When the Tb₃Al(111) surface (Pm3̄m) (film thickness 5.5 Å) is calculated with PBE, the surface formation energy is 0.90 J/m^2. When Ga₂Al₄PAs₅ (P3m1) is calculated with HSE06, the computed largest gap near EF is 1.941 eV and the computed occupied-unoccupied gap is 1.941 eV. When a F substitutional on O (F_{O}) in thorium(IV) oxide (I4/mmm) ((001)-oriented, in-plane biaxial strain of -2%, 1 of 16 sites doped) is calculated with PBEsol, the total spin magnetic moment of the cell is 1 Bohr magnetons and the highest spin magnetic moment among all atomic sites is 0.039 Bohr magnetons. When an isolated sheet of carbon is calculated with HSE06 (remark: doubtful), the work function Φ is 4.26 eV. When an Ag substitutional on Cd (Ag_{Cd}) in CdZnSSe (Pmm2) (sublattice concentration 1/8) is calculated with LDA (remark: doubtful), the total spin magnetic moment of the cell is 0.474 Bohr magnetons and the highest spin magnetic moment among all atomic sites is 0.071 Bohr magnetons. We ran BLYP on a neutral O monovacancy (V_{O}) (site 3 of 5) in B-type yttrium sesquioxide (oxygen-rich, 30 atoms/cell) (remark: doubtful: it includes the strain energy of another functional's geometry) and found that its formation enthalpy is 6.78 eV. We ran PET-OMAD-S (machine-learned potential) on a neutral S-on-Pt antisite defect (S_{Pt}) in SnPtS₄ (P3m1) (24-atom simulation cell, with respect to the elemental phases) (remark: doubtful: it includes the strain energy of another functional's geometry) and found that its formation enthalpy is 2.47 eV. When a neutral Ir monovacancy (V_{Ir}) in IrCuAl₂ (Pmmm) (32-atom supercell at -3% equibiaxial strain parallel to (100), pure elements as reservoirs) is calculated with PBE, the formation enthalpy is 1.26 eV. We ran PBE on the In₃Al₂As₄Sb(112̄0) surface (R3m) (film thickness 8.6 Å) and found that its computed energy gap is 1.02 eV. We ran SevenNet-l3i5 (machine-learned potential) on GeSi₂C₂ (R3m) and found that its isotropic shear modulus μ (Hill approximation) is 78.32 GPa, its Hill-averaged Young's modulus is 199.6 GPa, its elastic tensor component C11 is 247.8 GPa, its elastic tensor component C12 is 66.96 GPa, its elastic tensor component C13 is 92.87 GPa and its elastic tensor component C33 is 350.9 GPa. We ran PBE on GaAl₃In₂N₆ (P3m1) and found that its unit-cell edge length a is 3.281 Å and its cell length c is 16.15 Å. We ran PBEsol on Ir substituting for Ru in RuNiSi2 (P4/mmm) (1 in 8) and found that its N(E) within ~0.4 eV of EF is 0.375 states/eV per atom. We ran HSE06 on InGaSe₂ (P6̄m2) and found that its computed largest gap near EF is 1.218 eV and its computed occupied-unoccupied gap is 1.218 eV. When a Sb substitutional on Ge (Sb_{Ge}) in beta-trigermanium tetranitride (sublattice concentration 1/12) is calculated with LDA (remark: doubtful: it includes the strain energy of another functional's geometry), the substitution energy E_sub is 3.49 eV. We ran r2SCAN on Hg₃Cd₂SeTe₄ (Cm) (remark: doubtful: the gap is so narrow that the bands may be crossed or inverted) and found that its computed energy gap is 0.02 eV. When the CdZn₂S₂Se(112̄0) surface (P3m1) (film thickness 3.9 Å) is calculated with PBEsol, the E_vac − E_CBM is 3.57 eV. When the Pb₃SSeTe(100) surface (I4mm) (film thickness 8.7 Å) is calculated with HSE06@PBE, the E_vac − E_CBM is 3.75 eV. We ran LDA on the MoCu₂Al(110) surface (P4/mmm) (film thickness 3.9 Å) and found that its N(E) within ~0.2 eV of EF is 0.608 states/eV per atom. When NbTa₃O₈ (C2/m) is calculated with LAK (remark: doubtful: it includes the strain energy of another functional's geometry), the formation energy from the elements is -2.88 eV/atom. We ran PBEsol on a N substitutional on O (N_{O}) in ilmenite magnesium titanium trioxide (with 16.7% nitrogen) and found that its total spin magnetic moment of the cell is 1 Bohr magnetons and its highest spin magnetic moment among all atomic sites is 0.509 Bohr magnetons. When a Cl substitutional on Te (Cl_{Te}) in a sheet of cupric telluride (with 25% chlorine) is calculated with PBEsol (remark: doubtful), the work function Φ is 4.90 eV. We ran AM05 on the CoNiGeSi(010) surface (Pmc2₁) (film thickness 11.8 Å) (remark: doubtful: it includes the strain energy of another functional's geometry) and found that its surface formation energy is 2.27 J/m^2. When a Co substitutional on Ni (Co_{Ni}) in CuAl2-type Ta₂Ni (sublattice concentration 1/8) is calculated with PBEsol, the N(E) within ~0.4 eV of EF is 0.912 states/eV per atom. When the LaPt₂GeSi(100) surface (P4/nmm) (film thickness 6.5 Å) is calculated with PBE, the work function Φ is 3.96 eV.